Computed values

- Sr3YIr8 intermetallic [Cm]: r²SCAN+SOC D(E) averaged from about 0.4 eV below to about 0.4 eV above E_F 0.843 states/eV per atom
- V3S4 (trivanadium tetrasulfide) [P63/m], P substituting for S (4-fold site), 1 in 16: r2SCAN meta-GGA D(E) averaged from about 0.4 eV below to about 0.4 eV above E_F 0.537 states/eV per atom
- Nb6O [C2/m]: r2SCAN meta-GGA D(E) averaged from about 0.4 eV below to about 0.4 eV above E_F 0.655 states/eV per atom
- Mg2Ag3Cd3 [P-6m2], Ga substituting for Cd, 1 in 9: DFT (PBEsol) D(E) averaged from about 0.4 eV below to about 0.4 eV above E_F 0.277 states/eV per atom
- chromium aluminum phosphide (Cr6AlP) [Pm-3], Fe substituting for Cr, 1 in 24: DFT-LDA D(E) averaged from about 0.4 eV below to about 0.4 eV above E_F 0.764 states/eV per atom
- Sr2Pt4Zn3In [P-4m2], Ga substituting for In, 1 in 4: r2SCAN meta-GGA D(E) averaged from about 0.4 eV below to about 0.4 eV above E_F 0.339 states/eV per atom
- scandium zirconium nitride (Sc3ZrN4) [Cmmm], neutral Zr vacancy, 32-atom cell: DFT (PBEsol) D(E) averaged from about 0.4 eV below to about 0.4 eV above E_F 0.043 states/eV per atom
- Ni3Zn4 intermetallic [P63/m], Al substituting for Zn (next to 9 Ni and 3 Zn), 1 in 16: HSE06 hybrid DFT D(E) averaged from about 0.4 eV below to about 0.4 eV above E_F 0.306 states/eV per atom